[PBEsol] orthorhombic MoSnS4 in Cmmm, at p = 3 GPa: density of states within about 0.2 eV of the Fermi energy = 0.490 states/eV per atom
[PBEsol] BaPbZr2O6 in I-42m: ΔHf = -2.9 eV/atom
[PBE] tetragonal hafnium germanate in P-4m2, at p = 16 GPa: computed band gap = 1.3 eV
[PBE] orthorhombic ordered TiSi0.5Ge0.5 in Pmmm, under biaxial strain of +1% in the (001) plane: density of states within about 0.2 eV of the Fermi energy = 0.601 states/eV per atom, E(ε) − E(0) = 1.544 meV atom⁻¹, direction-averaged in-plane stress σip (positive for tension) = 1.518 GPa
[CHGNet 0.3.0+D3(BJ) (machine-learned potential)] trigonal TiSn2S2Se4 in P3m1, uniaxially strained by +2% along [11-20], zero transverse strain: E(ε) − E(0) = 1.782 meV atom⁻¹, uniaxial stress σ (positive in tension) = 1.237 GPa
[PBEsol] monoclinic AlBN2 in Cm, under biaxial strain of +0.8% in the (100) plane (remark: without LO-TO splitting): highest phonon wavenumber at q = 0 (without LO–TO splitting) = 1114 cm-1
[r²SCAN] tetragonal Hg2Ge in I41/amd: density of states within about 0.2 eV of the Fermi energy = 0.429 states/eV per atom
[RPBE] trigonal SnSi4C3Ge2 in P3m1, at p = 10 GPa: density of states within about 0.2 eV of the Fermi energy = 0.163 states/eV per atom
[HSE06] rhombohedral perovskite BiAlO3: computed minimum direct band gap = 4.224 eV
[PET-OMat-S (machine-learned potential)] trigonal Ge2Sc2S5 in P-3m1 (remark: doubtful: it includes the strain energy of another functional's geometry): ΔHf = -1.1 eV/atom
[rVV10] orthorhombic vanadium oxymonochloride in Pmmn, under biaxial strain of +0.75% in the (001) plane (remark: without LO-TO splitting): highest phonon wavenumber at q = 0 (without LO–TO splitting) = 565 cm-1
[LDA] monoclinic Pt6Si5 in P21/m: density of states within about 0.4 eV of the Fermi energy = 0.175 states/eV per atom